the reaction SiH3Cl* → SiH3* + Cl* on Si-terminated Mo3Si(110) precovered with 8.9 Cl per nm², 1.35 nm² cell / r2SCAN+rVV10//rev-vdW-DF2 (remark: the same calculation in rev-vdW-DF2 missed its lab check on clean surfaces' barriers; the layer rearranges into a higher form than its reference, and a lower one may exist; the saddle has no imaginary mode on a rigid slab; DFT didn't follow the whole path) / reverse activation barrier from the separately adsorbed products: 1.01 eV